{"formula": "Y2ScPdGa3Ge2", "sg": "Amm2, #38", "xc": "r2SCAN", "interband contribution to ε2 at 3 eV": 18, "interband contribution to ε2 at 5 eV": 8.5}
{"formula": "ZrCoSn", "sg": "P-62m", "xc": "r2SCAN", "critical temperature for antiferromagnetic order [K]": 356, "mean-field critical temperature [K]": 527, "Weiss constant θ [K]": -215, "magnon energy bandwidth [meV]": 502, "maximum spin wave speed c_max [km s⁻¹]": 96}
{"formula": "C9H19ClN2O2S2Si", "sg": "Pc, #7", "xc": "r2SCAN+rVV10", "volume per atom [Å³ per atom]": 9.9}
{"formula": "Ti5RhPt2", "sg": "P-4m2, #115", "xc": "r2SCAN", "interband contribution to ε2 at 3 eV": 19, "interband contribution to ε2 at 5 eV": 11}
{"formula": "Cr5Se6S2", "sg": "P-3m1", "xc": "r2SCAN", "magnetic moment [Bohr magnetons per atom]": 0.62}
{"formula": "Na6MgF8", "sg": "Fm-3m, #225", "xc": "r2SCAN + SOC", "valence-band spin splitting Δv [meV]": 0.00, "VB spin-splitting coefficient α [eV Å]": 0.00, "conduction-band spin splitting Δc [meV]": 0.00, "conduction-band spin-splitting coefficient α [eV Å]": 0.00}
{"formula": "Ru5AuAl6", "sg": "Immm", "xc": "r2SCAN", "remark": "metallic, and in good metals electrons carry most of the heat", "ratio of bulk modulus to shear modulus": 1.74, "longitudinal sound velocity vL [km s⁻¹]": 6.47, "speed of sound (transverse waves) [km s⁻¹]": 3.69, "average sound velocity [km s⁻¹]": 4.10, "Debye temp. [K]": 512, "κ_min [W/m-K]": 1.4}
{"formula": "Lu5Sn3", "sg": "P63/mcm, #193", "xc": "r2SCAN", "average Bader volume per Lu atom [Å3]": 19.2, "average Bader volume per Sn atom [Å3]": 37.7}
{"formula": "EuMg3Ge3", "sg": "Cmcm, #63", "xc": "r2SCAN", "EFG tensor eigenvalue Vzz for Eu [×10²¹ V/m²]": -1.17, "electric field gradient asymmetry η at the europium nucleus": 0.66, "modulus of the europium nuclear quadrupole coupling e²Qq/h [MHz]": 25.7, "highest ν_NQR(Eu) [MHz]": 7.18}
{"formula": "Gd2CoZnAs2O2", "sg": "P-4m2, #115", "xc": "HSE06", "theoretical Eg (direct) [eV]": 1.80}
{"formula": "LaFeGe2O7", "sg": "P21/c", "xc": "r2SCAN+U", "bandgap pressure coefficient αP [meV/GPa]": 6.7, "theoretical band-gap deformation potential dE_g/d ln V [eV]": -0.89, "theoretical change in the smallest direct energy gap per unit volumetric strain [eV]": -0.74, "d ln μ/d ln V of the magnetic moment μ": 0.02, "bulk modulus of elasticity [GPa]": 133}
{"formula": "Ba3AlBi3", "sg": "Cmce, #64", "xc": "r2SCAN+rVV10", "elastic stiffness C44 [GPa]": 13.3, "elastic stiffness C55 [GPa]": 10.3, "elastic stiffness C66 [GPa]": 13.4}
{"formula": "Li11Nb12O36", "sg": "P1, #1", "xc": "r2SCAN", "n-type DOS effective mass [m_e]": 2.0, "effective conduction band density of states (300 K) [per cm³]": 7.2e+19, "separation between the lowest conduction band and the next one of the same spin [eV]": 2.47, "separation between the spin-up and spin-down conduction band minima [eV]": 2.51, "hole mass [m_e]": 9.3, "mh* (DOS) [m_e]": 3.4}
{"formula": "CuAuSe2", "sg": "C2/m, #12", "xc": "r2SCAN+rVV10", "Cu–Se nearest-neighbor distance [Å]": 2.36, "Au–Se nearest-neighbor distance [Å]": 2.44}
{"formula": "BaSrCuGe", "sg": "R3m", "xc": "r2SCAN+rVV10", "elastic stiffness C11 [GPa]": 51.6, "elastic stiffness C12 [GPa]": 8.7, "elastic stiffness C13 [GPa]": 6.2, "elastic stiffness C33 [GPa]": 39.3, "elastic stiffness C44 [GPa]": 2.1, "elastic stiffness C14 [GPa]": 1.7}
{"formula": "Nb5GaSn2", "sg": "I4/mcm, #140", "xc": "r2SCAN", "distance between nearest gallium atoms [Å]": 2.58, "distance between nearest niobium atoms [Å]": 2.58, "Nb–Ga nearest-neighbor distance [Å]": 2.76, "Nb–Sn nearest-neighbor distance [Å]": 2.83}
{"formula": "Sr4PSe2Cl", "sg": "I4/mmm, #139", "xc": "r2SCAN+rVV10", "average Bader volume per Sr atom [Å3]": 19.8, "average Bader volume per P atom [Å3]": 43.0, "average Bader volume per Se atom [Å3]": 41.3, "average Bader volume per Cl atom [Å3]": 33.6}
{"formula": "Rb2IF7", "sg": "C2/c, #15", "xc": "r2SCAN", "conduction-band effective mass along c [m_e]": 2.5, "effective mass of electrons along the crystallographic b axis [m_e]": 19}
{"formula": "Y2Ga2Al", "sg": "Immm", "xc": "r2SCAN", "average Bader volume per Y atom [Å3]": 17.5, "average Bader volume per Ga atom [Å3]": 27.8, "average Bader volume per Al atom [Å3]": 18.4}
{"formula": "Ca2ZnP2", "sg": "P63/mmc, #194", "xc": "r2SCAN", "ΔE_hull [meV/atom]": 70, "cohesive energy (E_coh) [eV per atom]": 3.57, "density [g/cm³]": 3.11}
{"formula": "Ca3Sn2S7", "sg": "Pbam, #55", "xc": "r2SCAN", "E(VB) − E(VB−1) [eV]": 0.00}
{"formula": "Sc3Te4", "sg": "C2/m, #12", "xc": "r2SCAN+rVV10", "bulk modulus B [GPa]": 50}
{"formula": "CaCoGe3", "sg": "Cmmm, #65", "xc": "r2SCAN", "enthalpy of formation [eV per atom]": -0.34}
{"formula": "Y2Ni4ZnSn3", "sg": "P-4m2, #115", "xc": "r2SCAN", "unscreened plasma frequency [eV]": 4.24, "root-mean-square Fermi velocity [×10⁵ m/s]": 4.48, "interconnect figure of merit ρλ [×10⁻¹⁶ Ω m²]": 12.8, "lowest plasma frequency ωp [eV]": 3.63, "plasma frequency along the direction where it is highest [eV]": 4.52, "figure of merit ρλ along the optimal transport axis [×10⁻¹⁶ Ω m²]": 11.2}